According to HSE06 (partly with r2SCAN force constants) + T-matrix and Boltzmann transport, Y on In's site in zinc-blende InAs (F-43m) (neutral, 1e20 defects/cm³) (remark: the same calculation in r2SCAN missed its lab check) has a κ_lat at 300 K with boundary scattering (L = 20 nm) of 2.92 W/m·K, a κ_lat at 300 K with boundary scattering (L = 100 nm) of 5.71 W/m·K and a κ_lat at 300 K with boundary scattering (L = 1000 nm) of 10.0 W/m·K. According to r2SCAN meta-GGA, substitutional hydrogen on an oxygen site, H_O, in amorphous indium gallium zinc oxide (In:Ga:Zn = 2:1:1) (q = +1, H–Ga = 1.67 Å, H–Zn = 1.78 Å, nearest O at 2.58 Å from H) (remark: a learned potential made the glass; this method's wavenumbers just missed their lab check) has a highest harmonic wavenumber of H of 1574 1/cm and a Bader charge of the hydrogen atom of -0.47 e. At the r2SCAN+rVV10 level, the reaction SiH2Cl* → SiH2* + Cl* (further dissociation; following SiH2Cl2 → SiH2Cl* + Cl*; the grafted Si is bonded to two Ir of the surface) on bare Ir(111) (1.02 nm² cell) (remark: not checked against measurements; a ligand had already left the adsorbed group, unlike in the equation; the starting fragment isn't quite the equation's) shows a ΔE_rxn of 0.01 eV and a ΔEr (product at best site found) of -0.17 eV. According to LDA on r2SCAN+rVV10 geometries, a shorted capacitor of tetragonal (P42/nmc) HfO2 (100) between Ti-ended TiN(111) electrodes (8 cation planes thick, clamped to the polar phase's lattice, pseudocubic indices, fourfold axis in the plane along the polar phase's long axis, rock-salt TiN strained to fit the film, abrupt single-domain model) (remark: the same calculation in HSE06 missed its lab check) has an n-type Schottky barrier height ΦBn (mean of the two interfaces) of 0.60 eV and a valence band offset to the electrode Fermi level, averaged over both interfaces of 3.83 eV. At the HSE06 hybrid DFT level, Hf0.5Zr0.5O2 (polar orthorhombic Pca2₁) doped with Ba on 3.12% of the cation sublattice and charge-balanced by vacancies on 1.56% of O sites (zero external stress, one Zr16Hf15BaO63 SQS supercell, one domain, index 1 for the long axis and 3 for the polar axis, pointing along P relative to fluorite) (remark: not checked against measurements) shows an elastic constant C44 of 90 GPa, an elastic constant C55 of 79 GPa and an elastic constant C66 of 115 GPa. According to optB88-vdW//rev-vdW-DF2, adsorbed NH on tetragonal MoSi2(112) (Si termination, 9.7 N/nm² preadsorbed) (surface cell area 1.24 nm²) (remark: the same calculation in rev-vdW-DF2 missed its lab check on clean surfaces; the surface itself rearranges; the layer has a lower arrangement that the search missed; may include a further rebuilding of the surface) has a ΔE_form (ref. NH3(g) and H2(g)) of -1.41 eV and an E_ads − E_ads(clean surface), positive if weaker of -0.74 eV. At the CCSD(T)-corrected RPA+rSE//r2SCAN+rVV10 level, AlMe3 adsorbed on β-Si3N4(0001) with 6.0 Si-H and 6.0 NH per nm² (undissociated, 0.67 molecules/nm²) (remark: not checked against measurements; counts from the monomer, though the vapour can be largely dimers) shows an energy of adsorption, negative when adsorption is favorable of -0.92 eV. At the ωB97M-V//ωB97X-D3(BJ) level, the gas-phase dissociative ionization e⁻ + BH2(AsH3) → BH2 + AsH3⁺ + 2 e⁻ (remark: not checked against measurements; the neutral has a lower form) shows an Eth (thermochemical, 0 K) of 10.75 eV. According to DFT (PBEsol), monoclinic (P21/c) Hf0.5Zr0.5O2 with Ga on 18.8% of the cation sites and compensating vacancies on 4.69% of the O sites (stress-free, one quasi-random Hf13Zr13Ga6O61 cell) (remark: not checked against measurements; the cell is held, and may deform if free) has an average high-frequency dielectric constant ε∞ of 4.90. At the r2SCAN on r2SCAN+rVV10 geometries level, the adsorbed product of the step O-H* + SiH3(NiPr2) → O-SiH3* + HNiPr2 on amorphous InGaZnO4 with 6.9 OH groups/nm² (areal coverage of 0.86 per square nanometer) (remark: one small patch, and a learned potential made the glass; the surface is metastable, as it has a lower form; the product may have lower forms) shows a vacuum level with the adsorbate relative to that of the adsorbate-free surface of 0.04 eV. According to B3LYP-D4/C-PCM, wet-chemical oxidation by aqueous HO2⁻ of the Ge-H bond in GeH(GeH3)F-H (cluster model for germanium) (stepwise oxidation mechanism, 3 additional explicit waters, etchant concentration 1 mol/L) (remark: this method missed its lab check; ωB97M-V's barriers for Ge and SiGe are far above those from measured etch rates) has a free energy difference at 25 °C between the two points that fix the ωB97M-V barrier (upper minus lower) of 97.1 kJ mol⁻¹. According to CCSD(T)//PBE0-D3(BJ), the gas-phase reaction Ti(iPr)Cl3 → TiHCl3 + propene (remark: not checked against measurements; the saddle lies below the separated products) has a ΔH^‡(298 K), single step of 135.4 kJ mol⁻¹. According to HSE06 on r2SCAN+rVV10 geometries, antipolar orthorhombic Pbca ZrO2 with cation fractions of 3.12% gadolinium and 3.12% niobium (0 GPa, Zr30GdNbO64 quasirandom supercell, single configuration) (remark: not checked against measurements) has an energy difference from the polar Pca2_1 phase, E − E(Pca2_1) of -7.1 meV per formula unit. According to r2SCAN+rVV10, tetrakis(dimethylamido)hafnium adsorbed on a full inhibitor layer of methanesulfonic acid (bound by MeSO3H → CH3SO3* + ½ H2; 5.4 per nm²) on clean Cu(111) surface (1.48 nm² supercell) (remark: not checked against measurements; the reference layer relaxed to a lower form) has an energy change on adsorption of the intact molecule (negative if bound) of -0.64 eV. According to DFT (PBEsol), a freestanding 0.61-nm-diameter nanowire oriented along the [110] direction of Co (cobalt) (Fm-3m) (7 atoms/cell, 300 K, I ∥ wire axis, site-projected within atomic spheres) (remark: a lower magnetic state may have been missed) has a G_undercoordinated/G_total (ballistic) of 88.0 %. According to r2SCAN+rVV10//rev-vdW-DF2, the reaction dmpd* + O* → CH3C(CH2)CHC(CH2)CH2* + OH* on Ru(10-15) (dmpd: 2,4-dimethylpentadienyl) (remark: the same calculation in rev-vdW-DF2 missed its lab check) has an activation energy relative to the separately adsorbed reactants of 1.80 eV. According to r2SCAN meta-GGA, the N interstitial in diamond cubic silicon (C2v-symmetric defect, net charge +1) has a length of the shortest N–Si bond at the defect center in a supercell of 64 lattice sites with single-k-point sampling of 1.695 Å and a net integrated spin magnetization of 0 μ_B. According to scalar-relativistic r2SCAN, an isolated neutral C–Mg atom pair (interaction energy as a fraction of the bare internuclear repulsion, lowest state identified) (remark: not checked against measurements) has a screening function χ at an internuclear separation of 0.7 Å of 0.0516, a screening function χ at an internuclear separation of 0.8 Å of 0.0383, a screening function χ at an internuclear separation of 0.9 Å of 0.0293, a screening function χ at an internuclear separation of 1 Å of 0.0228, a screening function χ at an internuclear separation of 1.1 Å of 0.0177 and a screening function χ at an internuclear separation of 1.2 Å of 0.0131. At the r2SCAN+rVV10 level, an isolated slab with 8 metal-atom layers built from bulk P42/nmc ZrO2 in the (100) orientation (indexed with a = 3.6 Å, b = 3.6 Å, c = 5.2 Å, coverage of 4 H2O per 37 Å² on each surface) (remark: not checked against measurements) shows a cation layer 1–2 spacing change vs. bulk (layer 1 at surface, avg. of both sides) of -9.9 %, a cation layer 2–3 spacing change vs. bulk (layer 1 at surface, avg. of both sides) of 6.6 %, a cation layer 3–4 spacing change vs. bulk (layer 1 at surface, avg. of both sides) of -4.6 % and a cation layer 4–5 spacing change vs. bulk (layer 1 at surface, avg. of both sides) of 4.4 %. According to r2SCAN meta-GGA, wurtzite-type GaN with magnesium substituted on 8.33% and titanium on 8.33% of the cation sites (film orientation (0001), -2% biaxial strain, Ga40Mg4Ti4N48 simulation cell, one quasi-random structure) (remark: not checked against measurements) has an ε11^S (static, ⊥ c) of 9.79 and a c-axis static dielectric constant, strain-clamped of 11.54. According to rev-vdW-DF2, an adlayer of Cp on N-terminated ε-TaN(10-11) (surface cell area 1.96 nm²) (remark: not checked against measurements) has an adlayer formation energy per adsorbate at 3.6/nm², with gaseous CH4 and H2 as reference states of 4.03 eV. At the r2SCAN with a full core hole level, an O atom (neighbours Zn at 1.93 Å (which has 4 O), In at 2.18 Å (5 O), In at 2.21 Å (6 O), In at 2.30 Å (5 O)) in indium zinc oxide (amorphous, 1 In per 1 Zn) (pristine structure from quench run 1, 1 eV line broadening, absolute energy scale set by the measured peak of ZnO) (remark: not checked against measurements; a learned potential made the glass) shows an absolute height of the 1st of 4 peaks in the oxygen K-edge absorption spectrum of 1.18 Mb, a σ_peak (O K-edge, 2nd of 4 peaks) of 0.88 Mb, an O K-edge NEXAFS cross section at the 3rd of 4 maxima of 0.58 Mb and an O K-edge XAS peak cross-section (peak 4 of 4) of 0.48 Mb. At the rev-vdW-DF2 level, WO2F(a) → WO2(a) + F(a) on the W(110) facet (remark: this method puts whole depositions too far uphill) shows a ΔE_rxn (species adsorbed separately) of 0.14 eV. According to PBE0-D3(BJ)/SMD//B3LYP-D4 with no outer waters, the reaction of [SbF2(OH)2]⁻ with HF in water to give [SbF3(OH)]⁻ and H2O (remark: not checked against measurements, and ωB97M-V/SMD's mean absolute error on binding constants is 8.1 log units) has a log10(Keq) at T = 25 °C of 7.1.